[HSE06 on r2SCAN geometries] a-InGaZnO (In:Ga:Zn = 1:1:4), O atom (bonded to 1 In, 1 Ga and 1 Zn; 3.21 Å from the defect) at an O vacancy holding one H (charge -1; as H on metal; the missing O was bonded to 2 Ga and 1 Zn; nearest metals Ga at 1.8 Å, Zn at 1.9 Å, Ga at 2.7 Å, Ga at 3.1 Å and Ga at 3.4 Å) (remark: such values missed their lab check; a learned potential made the glass; it may ionize in a larger cell; metals trap two of the electrons, and in HSE06 such forms are almost never as stable as charge +1): ¹⁷O NMR quadrupolar coupling parameter C_Q = 5.49 MHz